Simulation summary

Q: What does HISS give for Ga$_4$SiO$_8$ (space group C2/m, #12) (+1.5% (001) biaxial strain)?
A: The calculated VBM–CBM gap is 5.55 eV.